When Ti on Cu's site in CuAl2 (I4/mcm) (rich limits set by the pure elements or spontaneous vacancies, ignoring other compounds) is calculated with optB86b-vdW on r2SCAN geometries (remark: not checked against measurements), the solution energy (Cu-rich, Ti from bulk Ti) is 1.10 eV and the solution energy (Al-rich, Ti from bulk Ti) is 0.62 eV.

We ran PBE0-D3(BJ)//ωB97X-D3(BJ) on the dipolar dissociation (DD) channel e⁻ + RuO(OH)2 → [OH]⁻ + [RuO(OH)]⁺ + e⁻ (gas phase) (remark: not checked against measurements; a ground state's spin is unsure) and found that its thermochemical threshold energy at 0 K is 10.33 eV.